Calculated properties

triclinic Sc8AlInN10 (P-1)
functional: HSE06
remark: doubtful: it includes the strain energy of another functional's geometry
alloy formation enthalpy from the C2/m parent compounds Sc4InN5 and Sc4AlN5: 6.509 meV atom⁻¹